Computed values

ωB97M-V/SMD//B3LYP-D4 with no outer waters gives aqueous [TiO(C9H7NO)(H2O)4]²⁺ (distorted octahedral, singlet, ligand bound by 1 phenolic O, protonated at ring N; ligand, in any protonation state: 8-hydroxyquinolinate) a WBO for the Ti–phenolic O bond of the ligand of 0.78, a Ti–oxo bond order (Wiberg) of 2.00, a lowest Ti–OH2 Wiberg bond index of 0.12 and a maximum Ti–OH₂ Wiberg bond index of 0.36.